{"formula": "trigonal InGaAsBi", "sg": "P3m1, #156", "case": "on the lattice of InGaPBi", "xc": "HSE12s", "computed band gap Eg [eV]": 0.00}